Calculated properties

According to HSE06 on r2SCAN geometries, a Zn atom (bonded to 4 O; 2.72 Å from the defect) at interstitial H (charge -1; as H on metal; nearest metals Zn at 1.8 Å, In at 1.9 Å, Ga at 2.6 Å, Zn at 2.7 Å and Ga at 3.4 Å) in InGaZnO4 (amorphous, low density, 5.53 g/cm³) (remark: such values missed their lab check; a learned potential made the glass; usually not the lowest form at this charge) has a ⁶⁷Zn quadrupole coupling C_Q (eQV_zz/h) of -12.7 MHz. At the r2SCAN meta-GGA level, a Zn atom (neighbours O at 1.95, 1.96 and 2.03 Å; H at 1.70 Å; nearest metal Zn at 2.68 Å; 1.7 Å from the defect) at interstitial H (charge -1; as H on metal; nearest metals Zn at 1.7 Å, In at 1.9 Å, Zn at 2.5 Å, In at 2.9 Å and Zn at 3.2 Å) in amorphous In-Ga-Zn oxide (In:Ga:Zn = 1:1:4) (remark: such values missed their lab check; a learned potential made the glass; usually not the lowest form at this charge) shows a ⁶⁷Zn quadrupole coupling C_Q (eQV_zz/h) of 36.1 MHz and an EFG asymmetry parameter η of 0.28.